Computed values

With r2SCAN, we obtain for Heusler GaIr2Mn a formation energy of the most stable exchange antisite pair of 0.23 eV.

Calculations on CuS2Sc [P3m1] with r²SCAN+rVV10 yield a ρ of 4.01 g cm⁻³, an energy relative to competing phases of -31 meV/atom and an energy of cohesion of 5.12 eV per atom.